Calculated properties

According to HSE06 on r²SCAN geometries, manganese-doped 4H-SiC (P6_3mc) with [Mn_Si] = 7.6×10²⁰ cm⁻³ (1.56% of that sublattice) (neutral impurity under periodic boundary conditions, cubic-like (k) site surrounded by 4 C, site-symmetry group 3m, cell held at the undoped r2SCAN lattice, without spin-orbit coupling) (remark: not checked against measurements; another form is close in energy, and other methods may prefer it) has a share of the conduction band edge on Mn of 8.6 % and a spin splitting of the conduction band edge (minority minus majority) of -0.099 eV.

At the RPBE//rev-vdW-DF2 level, the reaction Al(N(CH3)2)Cl* → AlCl* + N(CH3)2* on Al/Cu-terminated η2-CuAl(001) (axes b < c < a) (remark: this method puts whole depositions too far uphill) shows a reaction energy (each species adsorbed separately) of 0.64 eV.

According to rev-vdW-DF2, the Zn_Zr defect 4.3 Å beneath the Si-terminated (021) surface of ZrSi2 (cell axes ordered c < a < b) (remark: this method missed its lab check on pure metals; not fully relaxed) has a substitution energy (Zn taken from solid Zn, Zr returned to solid Zr) of 4.37 eV and a segregation energy (from the like site 4.6 Å deep, negative if this site is favored) of 0.36 eV.

At the r²SCAN+rVV10 level, the band of the O-H stretch of OH bonded to Si (one mode per cell) at the reacting site before the step B-O-H* + HfCl4 → B-O-HfCl3* + HCl (earlier: BCl3 binds at O-H and loses Cl as HCl, then H2O replaces the grafted group's Cl with OH, releasing HCl (twice)) on hydroxylated α-cristobalite SiO2(101) (single silanols, 4.9 OH/nm²) (1.6 nm² surface cell) (remark: not checked against measurements) shows an infrared intensity (per cell, field normal to the surface) of 17 km/mol.

At the rev-vdW-DF2 level, gaseous Ti2(C5Me5)2F6 (of the crystal in space group P21/c, Z = 6 (primitive cell)) shows a dipole moment of 0.03 D, a mean Ti-F bond length of 1.929 Å, a mean Ti-C bond length of 2.368 Å and a mean bridged Ti-Ti distance of 3.329 Å.

According to rev-vdW-DF2, MoF5 adsorbed on Si-terminated Mo3Si(110) precovered with 17.7 Si per nm² (1.35 nm² cell) (remark: this method missed its lab check on clean surfaces; the surface itself rearranges; an adsorbed state may be short-lived; the search may have missed a lower arrangement of the layer) has a change in adsorption energy from the clean surface (positive if weaker) of 0.88 eV.

At the PBEsol level, diffusion of interstitial iron in anatase TiO2 (space group I41/amd) (path: the lowest for long-range travel, charge +3) (remark: not checked against measurements) shows a migration barrier of 0.70 eV and a migration volume (positive if pressure raises the barrier) of 0.8 Å³.

At the BEEF-vdW on rev-vdW-DF2 geometries level, an ordered monolayer of the sulfonic acid C8H18O3S (R-SO3H → RSO3* + H*, R = octyl, H* on a surface anion) on uncoated rutile-phase GeO2(110) (packing density 2.8 molecules/nm², 1 per supercell) (remark: this kind of calculation missed its lab check; sensitive to the slab's thickness; such changes were mostly too negative) shows a change in work function on coating (the step in the vacuum level, with no band bending) of -1.82 eV.

According to RPBE//rev-vdW-DF2, Si2H6* dissociation to SiH3SiH2* + H* over F-precovered (15.4 nm⁻²), Si-terminated C54-TiSi2(111) (supercell area of 1.36 nm²) (remark: the layer has a lower arrangement that the search missed; the surface itself rearranges; counts from the reactant's rearranged layer; the top may be too high, as its layer is in a higher form than the reactant's; may include a further rebuilding of the surface) has an energy of the transition state relative to the gas-phase reactant of 2.44 eV.

At the HSE06 level, a complex of hydrogen with silicon-site phosphorus close to where Si3N4 meets (001)-oriented Si (depth in Si = 1.2 Å, relative to interface 1) (remark: one site in one model) shows a net spin moment (charge state +1) of 1 μB and a largest Hirshfeld spin of one atom, on P (charge state +1) of 0.47 μB.

According to PBEsol, polar orthorhombic (Pca21) ZrO2 with N on 3.12% of the anion sites and compensating vacancies on 1.56% of the O sites ((111) film, 0% biaxial, Zr32O61N2 cell, coherent reversal (tetragonal pathway)) (remark: the same calculation in r2SCAN+rVV10 missed its lab check; real films switch at far lower fields) has an intrinsic coercive field from the path's steepest slope (forward) of 9.3 MV/cm and an intrinsic coercive field from the path's steepest slope (backward) of 6.6 MV/cm.

According to r²SCAN, an O atom (bonded to 1 Ga and 2 Zn; 1.63 Å from the defect) at interstitial H (charge +1; as a hydroxyl; nearest metals Ga at 2.3 Å, Zn at 2.4 Å, Zn at 2.5 Å, Zn at 2.7 Å and Ga at 2.9 Å) in amorphous In-Ga-Zn-O (In:Ga:Zn = 1:3:2) (remark: such values missed their lab check; a learned potential made the glass; includes a lasting rearrangement of the glass) has a quadrupole coupling C_Q of ¹⁷O of 3.99 MHz and a field-gradient asymmetry η of 0.85.